Crystal, Space group, Case, Functional, Remark, Result
Ti3VO8, Cm, -2% biaxial strain in the (001) plane, DFT-PBEsol, -, maximum local spin moment 0.596 μB; energy relative to the unstrained structure 10.20 meV/atom; average in-plane stress (tensile positive) -6.824 GPa
VWS4, P-6m2, -, PBE+D3(BJ), -, V/N 16.9 A^3/atom
InGaAl3As5, R3m, +0.75% biaxial strain in the (0001) plane, DFT-PBE, -, electron effective mass m* 0.04 m_0
LaAu3GaAl, P2/m, -, PET-OMat-S (machine-learned potential), -, bulk modulus B 97 GPa
Co2AlSi2, P-3m1, +1.12% shear strain between [11-20] and [0001], DFT-PBE, -, ⟨dNN⟩ 2.290 Å; shortest Al nearest-neighbour distance 2.388 Å; distance from aluminum to the furthest atom in its first coordination sphere 2.392 Å
FePtAuNi, Pmmm, -, SevenNet-0 (machine-learned potential), not the ground state, E_form -0.02 eV atom⁻¹
TaW3, Fm-3m, -, TPSS, -, computed band-gap energy 0.00 eV
K3Mo2O7I, P6_3/mmc, -, TPSS, doubtful: it includes the strain energy of another functional's geometry, E_form -1.95 eV atom⁻¹